Calculated properties

## Ca₂Pd₄Ga₃Al (P4̄m2, no. 115)
r²SCAN results
Bader volume averaged over Ca sites: 13.9 Å^3
Bader volume averaged over Pd sites: 24.3 Å^3
Bader volume averaged over Ga sites: 17.1 Å^3
Bader volume averaged over Al sites: 9.8 Å^3

## Mn₃P₂ (Pnma, no. 62)
r²SCAN results
Bader volume averaged over Mn sites: 11.3 Å^3
Bader volume averaged over P sites: 18.6 Å^3

## Pd₄Au₄Sn (I4/mmm, no. 139)
r²SCAN results
Bader volume averaged over Pd sites: 15.9 Å^3
Bader volume averaged over Au sites: 17.8 Å^3
Bader volume averaged over Sn sites: 15.3 Å^3

## Cu₂MgO₄ (Fd3̄m, no. 227)
r²SCAN results
Bader volume averaged over Cu sites: 7.5 Å^3
Bader volume averaged over Mg sites: 5.2 Å^3
Bader volume averaged over O sites: 12.8 Å^3

## Ni2ZnIn2 (P-3m1)
r²SCAN results
Bader volume averaged over Ni sites: 13.9 Å^3
Bader volume averaged over Zn sites: 13.7 Å^3
Bader volume averaged over In sites: 19.4 Å^3

## Fr₄TlF₅ (I4, no. 79)
r²SCAN results
Bader volume averaged over Fr sites: 39.4 Å^3
Bader volume averaged over Tl sites: 31.8 Å^3
Bader volume averaged over F sites: 17.5 Å^3

## double perovskite Cs₂AgAsBr₆
r²SCAN+rVV10 results
Bader volume averaged over Cs sites: 37.8 Å^3
Bader volume averaged over Ag sites: 18.7 Å^3
Bader volume averaged over As sites: 15.9 Å^3
Bader volume averaged over Br sites: 35.0 Å^3

## Cs₂AsH (Cmcm, no. 63)
r²SCAN+rVV10 results
Bader volume averaged over Cs sites: 42.9 Å^3
Bader volume averaged over As sites: 49.4 Å^3
Bader volume averaged over H sites: 11.1 Å^3

## SrCuGe (Imm2, no. 44)
r²SCAN results
Bader volume averaged over Sr sites: 18.5 Å^3
Bader volume averaged over Cu sites: 20.1 Å^3
Bader volume averaged over Ge sites: 26.7 Å^3

## Sc₈Cu₂Al (C2/m, no. 12)
r²SCAN results
Bader volume averaged over Sc sites: 17.6 Å^3
Bader volume averaged over Cu sites: 25.2 Å^3
Bader volume averaged over Al sites: 34.5 Å^3

## Ti₅Ru₄Zn (P4/mmm, no. 123)
r²SCAN results
Bader volume averaged over Ti sites: 9.6 Å^3
Bader volume averaged over Ru sites: 20.1 Å^3
Bader volume averaged over Zn sites: 17.6 Å^3

## AgF₃ (P6₁22, no. 178)
r²SCAN results
Bader volume averaged over Ag sites: 13.1 Å^3
Bader volume averaged over F sites: 14.4 Å^3

## Mg3CdBr8 (R-3m)
r²SCAN+rVV10 results
Bader volume averaged over Mg sites: 5.9 Å^3
Bader volume averaged over Cd sites: 16.5 Å^3
Bader volume averaged over Br sites: 36.4 Å^3

## Zr₂Ni₃Al₉ (C2/c, no. 15)
r²SCAN results
Bader volume averaged over Zr sites: 16.2 Å^3
Bader volume averaged over Ni sites: 24.9 Å^3
Bader volume averaged over Al sites: 11.2 Å^3

## Ca₂HfTaN₄ (P2/m, no. 10)
r²SCAN results
Bader volume averaged over Ca sites: 11.4 Å^3
Bader volume averaged over Hf sites: 10.7 Å^3
Bader volume averaged over Ta sites: 10.8 Å^3
Bader volume averaged over N sites: 13.9 Å^3

## KCoTaSe₃ (P2₁/m, no. 11)
r²SCAN results
Bader volume averaged over K sites: 21.3 Å^3
Bader volume averaged over Co sites: 12.7 Å^3
Bader volume averaged over Ta sites: 13.6 Å^3
Bader volume averaged over Se sites: 30.1 Å^3

## Ti₁₂CuAl₃ (P4/mmm, no. 123)
r²SCAN results
Bader volume averaged over Ti sites: 14.4 Å^3
Bader volume averaged over Cu sites: 21.5 Å^3
Bader volume averaged over Al sites: 22.3 Å^3

## Ti₂MoMn (P4/mmm, no. 123)
r²SCAN results
Bader volume averaged over Ti sites: 11.2 Å^3
Bader volume averaged over Mo sites: 21.6 Å^3
Bader volume averaged over Mn sites: 18.6 Å^3

## Cs₂PaUSe₆ (Fm3̄m, no. 225)
r²SCAN+rVV10 results
Bader volume averaged over Cs sites: 36.9 Å^3
Bader volume averaged over Pa sites: 19.9 Å^3
Bader volume averaged over U sites: 19.6 Å^3
Bader volume averaged over Se sites: 35.8 Å^3

## K₂GePoO₆ (R3, no. 146)
r²SCAN results
Bader volume averaged over K sites: 18.6 Å^3
Bader volume averaged over Ge sites: 6.5 Å^3
Bader volume averaged over Po sites: 12.5 Å^3
Bader volume averaged over O sites: 15.6 Å^3

## Na3AgS2 (Ibam)
r²SCAN results
Bader volume averaged over Na sites: 9.9 Å^3
Bader volume averaged over Ag sites: 29.6 Å^3
Bader volume averaged over S sites: 39.5 Å^3

## RaSrBiI (R3m, no. 160)
r²SCAN+rVV10 results
Bader volume averaged over Ra sites: 36.4 Å^3
Bader volume averaged over Sr sites: 23.0 Å^3
Bader volume averaged over Bi sites: 62.5 Å^3
Bader volume averaged over I sites: 58.7 Å^3

## Ti₁₇Al₁₂ (I4̄3m, no. 217)
r²SCAN results
Bader volume averaged over Ti sites: 14.0 Å^3
Bader volume averaged over Al sites: 20.3 Å^3

## Ba₂SrWN₄ (Pmn2₁, no. 31)
r²SCAN results
Bader volume averaged over Ba sites: 28.2 Å^3
Bader volume averaged over Sr sites: 20.4 Å^3
Bader volume averaged over W sites: 13.5 Å^3
Bader volume averaged over N sites: 20.3 Å^3